{"formula": "beta-Ga2O3", "sg": "C2/m", "case": "Al on Ga's site next to Li on Ga's site, charge +1, spin 3/2, on the Ga site with 4 O at a mean 1.84 Å and the Ga site with 6 O at a mean 2.00 Å, about C1 symmetry, nucleus: O with 3 Ga at 1.85 to 2.01 Å, 4.93 Å from the atom with the most spin", "xc": "DFT-HSE06", "remark": "the ground state is unsure", "¹⁷O principal hyperfine coupling constant (smallest in magnitude) [MHz]": -3.83, "oxygen-17 hyperfine interaction tensor eigenvalue with the middle absolute value [MHz]": -3.91, "largest-magnitude principal value of the ¹⁷O hyperfine tensor [MHz]": -28.7, "core contribution to the ¹⁷O Fermi contact term [MHz]": 6.97}
{"formula": "undercoordinated Si site (three C neighbors, one dangling bond) to which Cl has been added near the boundary between SiO2 and the polar planes of 4H-SiC (model 2)", "case": "distance from interface 1 0.8 Å, within 4H-SiC, (0001) Si-face in contact with SiO2", "xc": "DFT-r2SCAN", "remark": "one site in one model; shallow levels aren't counted; a lower structure may be missing", "charge state of lowest formation energy for E_F from E_v to E_c of 4H-SiC [e]": 0.00}
{"formula": "amorphous In-Zn mixed oxide with a molar In-to-Zn ratio of 1:3", "case": "O atom (bonded to 1 In and 2 Zn; to 1 In and 3 Zn without the defect; 2.00 Å from the defect) at interstitial H (charge +1; as a hydroxyl; nearest metals Zn at 2.3 Å, Zn at 2.4 Å, Zn at 2.5 Å, Zn at 2.8 Å and In at 3.3 Å)", "xc": "HSE06 on r2SCAN geometries", "remark": "such values missed their lab check; a learned potential made the glass; includes a lasting rearrangement of the glass", "NQCC C_Q for ¹⁷O [MHz]": 3.99}
{"formula": "hafnon (HfSiO4)", "case": "Cu_Hf, charge 0, spin 3/2, about Cs symmetry, nucleus: Si with 4 O at 1.57 to 1.67 Å, 3.49 Å from the atom with the most spin", "xc": "DD-PBE0 on HSE06 geometries", "remark": "a lower, rearranged state exists; the ground state is unsure", "net spin within the atom's Voronoi cell [electrons]": -0.014}
{"formula": "the reaction AlH(hfac)* → Al(hfac)* + H* on Al/Cu-terminated θ-CuAl2(101)", "case": "hfac: hexafluoroacetylacetonate", "xc": "RPBE//rev-vdW-DF2", "remark": "this method puts whole depositions too far uphill", "surface reaction energy ΔE, each adsorbate in its own cell [eV]": -0.01}
{"formula": "monolayer MoS2 on a polar monolayer of CuGaP2Se6", "case": "2×2 on 1×1 cells, the polar layer strained to fit, the polar layer's dipole towards MoS2, which lies on its side with the Cu", "xc": "optB86b-vdW", "remark": "not checked against measurements; sensitive to the choice of valence shells", "binding energy per area between adjacent layers [meV/Å^2]": 21.95, "interlayer gap Δz between the interfacial atomic planes [angstrom]": 3.290}
{"formula": "α-cristobalite SiO2(101) surface with 4.9 single silanol groups per nm²", "case": "band of the symmetric N-C stretch of CH3 bonded to N (3 modes per cell) at the reacting site after the step Mg-O-H* + Hf(NMe2)4 → Mg-O-Hf(NMe2)3* + HNMe2 (earlier: MgCp2 binds at O-H and loses Cp as CpH, then H2O replaces the grafted group's Cp with OH, releasing CpH), 1.6 nm² per periodic cell", "xc": "rev-vdW-DF2", "remark": "such values missed their lab check in r2SCAN+rVV10; the product may have lower forms", "intensity-weighted mean harmonic frequency [cm-1]": 936}
{"formula": "pristine Mo(110)", "case": "C atom (bonded to 3 H and C; one of 2 alike) of intact adsorbed SiH3(NEt2), adsorbed at an areal density of 0.89/nm²", "xc": "RPBE ΔSCF on r2SCAN+rVV10 geometries", "remark": "its lab check passed, but had no case like this; at best metastable, as a reacted form is lower; the hole is probably overscreened in this small cell; a charge-transfer final state, so the main line may lie higher", "binding energy of the C 1s photoemission line (zero at the Fermi level, calibrated using one measured line) [eV]": 285.32}
{"formula": "the reaction CH3CH2OH* → CH2CH2OH* + H* on Ir(111) precovered with 1.9 (MeCp) per nm²", "case": "1.61 nm² cell", "xc": "harmonic transition-state theory on rev-vdW-DF2", "remark": "this method missed its lab check on clean surfaces' barriers; any barrier to entering the layer is left out", "log10 of the probability of reaction per impinging gas molecule at 300 °C, provided the layer does not block it": -5.8}
{"formula": "low-density amorphous structure of InGaZnO4 at 4.75 grams per cubic centimetre", "case": "O atom (neighbours In at 2.08 Å (which has 5 O), In at 2.09 Å (6 O), In at 2.12 Å (5 O)), quenched structure 6, no defects, broadening of 1 eV, energy axis shifted so the ZnO peak matches experiment", "xc": "LAK with a full core hole on r2SCAN geometries", "remark": "not checked against measurements; a learned potential made the glass", "absolute height of the 1st of 2 peaks in the oxygen K-edge absorption spectrum [Mb]": 0.81, "O K-edge absorption cross section at the 2nd of 2 peaks [Mb]": 0.91}
{"formula": "cubic Y2O3", "case": "diffusion of yttrium-site beryllium via yttrium vacancies, path: the lowest for long-range travel, charge -4", "xc": "DFT-r2SCAN", "remark": "the pair may not be bound; not checked against measurements", "migration barrier [eV]": 2.40}
{"formula": "BP:Te (F-43m, [Te] = 1.3×10²¹ cm⁻³, 3.12% of the P sublattice)", "case": "without spin-orbit coupling, periodic arrangement of neutral dopant atoms, undoped bulk r2SCAN cell dimensions", "xc": "TASK on r2SCAN geometries", "remark": "not checked against measurements", "Fermi level position above the conduction band edge of the undoped host in the rigid-band approximation (RBA) at the same electron count [eV]": 0.318, "rigid-band DOS at E_F of the host at the same n-type carrier concentration [per eV per cm³]": 6.4e+21}
{"formula": "Co/V(110), single adatom at a close-packed step", "xc": "transition-state theory on r2SCAN+rVV10 with PBEsol's prefactor", "remark": "this method missed its lab check on barriers; the adatom is metastable, as it's lower once it enters or rearranges the surface; the program warned about an electronic state; functionals disagree on its spin", "hop-over (roll-over) step-descent rate per path at 25 °C [s⁻¹]": 3.3e-10, "hop-over (roll-over) step-descent rate per path at 100 °C [s⁻¹]": 8.5e-06, "hop-over (roll-over) step-descent rate per path at 250 °C [s⁻¹]": 0.90, "hop-over (roll-over) step-descent rate per path at 400 °C [s⁻¹]": 550}
{"formula": "NiSi", "sg": "Pnma", "case": "cadmium diffusing by the vacancy mechanism, substitutional on the Si site, paired with a Si vacancy, b < a < c setting", "xc": "RPBE on r2SCAN geometries", "remark": "not checked against measurements; an upper bound; activation energies built on it missed their lab check", "E_m along [010] [eV]": 1.38, "upper-bound activation energy for migration in three dimensions [eV]": 1.62, "E_saddle,max (solute hops) − E_min (solute–vacancy pair) [eV]": 0.28}
{"formula": "amorphous Ga-Zn mixed oxide with a molar Ga-to-Zn ratio of 1:2", "case": "O atom (bonded to 3 Ga; 2.83 Å from the defect) at interstitial H (charge -1; as H on metal; nearest metals Zn at 1.7 Å, Ga at 1.7 Å, Zn at 2.7 Å, Zn at 3.0 Å and Zn at 3.1 Å)", "xc": "DFT-r2SCAN", "remark": "not checked against measurements; a learned potential made the glass; usually not the lowest form at this charge; without the cell's charged background, about 0.2 eV higher per unit of positive charge; with the core hole its sign may differ", "O 1s XPS binding energy shift (initial-state approximation) referenced to the mean of all O sites in the defect-free film [eV]": 0.26, "change in the atom's initial-state O 1s binding energy on introducing the defect [eV]": -0.09}
{"formula": "the reaction NH2NH* → NH2N* + H* on Pt(111)", "xc": "optB88-vdW//rev-vdW-DF2", "remark": "the same calculation in rev-vdW-DF2 missed its lab check", "activation barrier relative to the adsorbed reactant [eV]": 1.35}
{"formula": "substitutional H on an O site in a-In2O3 (150-atom supercells)", "xc": "HSE06 (relaxed in HSE06)", "remark": "a learned potential made the glass; not checked against measurements; leaves out levels buried in the valence band; some of its traps are shallow in r2SCAN, and may ionise in a larger cell", "standard deviation among sites of the filled Kohn-Sham defect level, charge state -1 [eV]": 0.21}
{"formula": "single In atom adsorbed at an A-type, square-microfaceted step of Rh(111)", "xc": "transition-state theory on RPBE with PBEsol's prefactor", "remark": "the same calculation in r2SCAN+rVV10 missed its lab check on barriers; the prefactor is assumed, and may be tenfold off", "frequency per pathway of exchange descent at the step edge at 25 °C [s⁻¹]": 0.017, "frequency per pathway of exchange descent at the step edge at 100 °C [s⁻¹]": 11, "frequency per pathway of exchange descent at the step edge at 250 °C [s⁻¹]": 16000, "frequency per pathway of exchange descent at the step edge at 400 °C [s⁻¹]": 910000}
{"formula": "interstitial O atom in the vicinity of the a-Hf0.5Zr0.5O2/a-SiO2 interface", "case": "amorphous Hf0.5Zr0.5O2 layer, 5.8 Å away from interface 2, bonded to 2 oxygen when the charge is +2, and to 1 hafnium and 2 zirconium when it is -2", "xc": "DFT-r2SCAN", "remark": "one site in one model; a metastable level in HSE06; the glass itself may hold the carrier; its depth differs with its charge; the same calculation in HSE06 missed its lab check", "trap energy E_T − E_V for the +2/+1 transition, with respect to the a-Hf0.5Zr0.5O2 valence band [eV]": 0.56, "trap energy E_T − E_V for the +1/0 transition, with respect to the a-Hf0.5Zr0.5O2 valence band [eV]": 0.30}
{"formula": "wurtzite GaN", "case": "As_N–B_Ga center, defect charge +1, Cs point symmetry", "xc": "HSE06 at r2SCAN's lattice", "average distance between the defect B atom and 3 neighboring N atoms [angstrom]": 1.568}
{"formula": "clean (110) facet of In0.5Ga0.5As", "case": "etch step *GaCl2 + HCl(g) → *GaCl2-Cl + H (on 1 As), where Cl is shared with Ga (HCl splitting its H-Cl bond; once the site has reacted with 2 HCl), A_cell = 1.46 nm²", "xc": "HSE06-D3(BJ)//r2SCAN+rVV10", "remark": "its k-points omit Γ, so the gap may be too wide; the alloy is an ordered stand-in; the reference surface relaxed to a lower form; the site starts with other ligands than the equation's", "computed thin-slab bandgap (before the etch step, surface states included) [eV]": 1.88, "vacuum-referenced highest occupied eigenvalue of the slab prior to the step [eV]": -6.02, "energy of the lowest unoccupied state of the initial slab, referenced to vacuum [eV]": -4.13, "computed energy gap E_g of the thin slab with its surface states after reaction, before product desorption [eV]": 1.81}
{"formula": "a free-standing (100) film of 6 cation layers cut from antipolar orthorhombic (Pbca) HfO2", "case": "indexed on a 10.0 × 5.2 × 5.0 Å cell, at -3% biaxial strain, bare", "xc": "r2SCAN on r2SCAN+rVV10 geometries", "remark": "not checked against measurements; it may have no barrier to the lower form; only metastable", "absolute value of the vacuum-level discontinuity across the film [eV]": 0.05}
{"formula": "Ir(acac)(cod) + CH3OH → IrH(CH3O)(acac)(cod) (oxidative addition, gas phase)", "case": "acac: acetylacetonate, cod: 1,5-cyclooctadiene", "xc": "transition-state theory with Eckart tunneling on ωB97M-V//ωB97X-D3(BJ)", "remark": "this method missed its lab check on rates; may be far slower at low pressure", "log10 of the bimolecular rate constant in cm³/(molecule·s) at 100 °C (high-pressure limit)": -33.2, "log10 of the bimolecular rate constant in cm³/(molecule·s) at 200 °C (high-pressure limit)": -29.4, "log10 of the bimolecular rate constant in cm³/(molecule·s) at 300 °C (high-pressure limit)": -26.8, "log10 of the bimolecular rate constant in cm³/(molecule·s) at 400 °C (high-pressure limit)": -25.0}
{"formula": "one Zn adatom at the triangular-microfaceted B step of the Ag(111) surface", "xc": "transition-state theory on RPBE with r2SCAN+rVV10's prefactor", "remark": "the same calculation in r2SCAN+rVV10 missed its lab check on barriers; the prefactor is assumed, and may be tenfold off; only a scale, as the barrier is under 3 kT", "frequency per pathway of exchange descent at the step edge at 250 °C [s⁻¹]": 1.5e+11, "frequency per pathway of exchange descent at the step edge at 400 °C [s⁻¹]": 2.6e+11}